compound  case  theory  remark  Gibbs energy of reaction at 25 °C [kJ/mol]
aqueous reaction NH2OH + H16Si10 (SMILES [SiH2]1[SiH]2[SiH2][SiH]3[SiH2][SiH]1[SiH2][SiH]([SiH2]2)[SiH2]3) → H17NOSi10 (SMILES NO[SiH]1[SiH]2[SiH2][SiH]3[SiH2][SiH]([SiH2]2)[SiH2][SiH]1[SiH2]3) + H2  purely implicit solvation in pure water, undissociated molecules at 1 M  PBE0-D3(BJ)/SMD//B3LYP-D4  checked against only a few measurements  -29.7
aqueous-phase reaction between H3PO4 and SiH2(OH)(GeH3) forming H2O and P(O)(OH)2(OSiH2GeH3)  purely implicit solvation in pure water, undissociated molecules at 1 M  ωB97M-V/C-PCM//B3LYP-D4  checked against only a few measurements  6.5